Computed values

Q: What does r2SCAN meta-GGA give for Cu3Ni2Y (P6/mmm)?
A: The abs. cross section per particle volume (small sphere in water, 400–700 nm) is 18 μm²/μm³ and the abs. cross section per particle volume (small sphere in water, 700–1350 nm) is 4.9 μm²/μm³.